{"formula": "Zn₂SSe", "sg": "P3m1, No. 156", "case": "(112̄0)-oriented surface, 5.9 Å thin film", "xc": "r2SCAN", "CBM depth below vacuum [eV]": 3.4}